DFT results

When zirconium sulfocarbide MAX phase is calculated with r2SCAN meta-GGA, the net magnetization is 0.00 μB/atom.
When Ni$_4$O$_8$Zn (R$\bar{3}$m, #166) is calculated with r2SCAN+U, the net magnetization is 0.00 μB/atom.
We ran HSE06 hybrid DFT on O$_8$V$_3$Zn$_2$ (P6$_3$mc, #186) (remark: the magnetic order is undecided) and found that its net magnetization is 0.23 μB/atom.
We ran r2SCAN meta-GGA on CGa$_2$Mo$_2$ (P6$_3$/mmc, #194) and found that its net magnetization is 0.00 μB/atom.
We ran r2SCAN+rVV10 on Al$_2$S$_2$Se$_2$Zn (C2, #5) and found that its net magnetization is 0.00 μB/atom.
When NbNiV (Amm2, #38) is calculated with r2SCAN meta-GGA, the net magnetization is 0.00 μB/atom.
When CuGaS$_4$Sn (Imma, #74) is calculated with r2SCAN+rVV10, the net magnetization is 0.00 μB/atom.
We ran r2SCAN meta-GGA on pyrochlore bismuth ruthenium oxide and found that its net magnetization is 0.00 μB/atom.
We ran r2SCAN meta-GGA on CaCo$_4$Cu$_3$O$_{12}$ (Im$\bar{3}$, #204) (remark: the magnetic order is undecided) and found that its net magnetization is 0.05 μB/atom.
We ran r2SCAN meta-GGA on KSb$_2$Se$_4$ (P$\bar{1}$, #2) and found that its net magnetization is 0.00 μB/atom.
We ran r2SCAN meta-GGA on yttrium pentaphosphide (P2$_1$/m, #11) and found that its net magnetization is 0.00 μB/atom.
When PTaV (Pnma, #62) is calculated with r2SCAN meta-GGA, the net magnetization is 0.00 μB/atom.
We ran r2SCAN+U+rVV10 on Sr3Fe2O5Br2 (I4/mmm) and found that its net magnetization is 0.00 μB/atom.
We ran r2SCAN meta-GGA on Ga$_4$Hf$_2$Ti$_3$ (P2$_1$/c, #14) (remark: the magnetic order is undecided) and found that its net magnetization is 0.00 μB/atom.
We ran r2SCAN+U on NbO$_6$V$_2$ (P1, #1) and found that its net magnetization is 0.00 μB/atom.
We ran r2SCAN meta-GGA on Ag3Cl2F (I4/mmm) and found that its net magnetization is 0.00 μB/atom.